Computed values

Er3Cu4Sn4 (space group C2/m, monoclinic)
functional: r2SCAN
volume-normalized absorption cross section of a small nanosphere in water (400–700 nm): 12 μm²/μm³
volume-normalized absorption cross section of a small nanosphere in water (700–1350 nm): 4.8 μm²/μm³